DFT results

HSE predicts that wurtzite GaN with Sr on 25% of the cation sites and Sn on 25% of the cation sites (stress-free, one quasi-random Ga24Sr12Sn12N48 cell) (remark: not checked against measurements) has an electromechanical coupling coefficient k_t² of 4.2 %.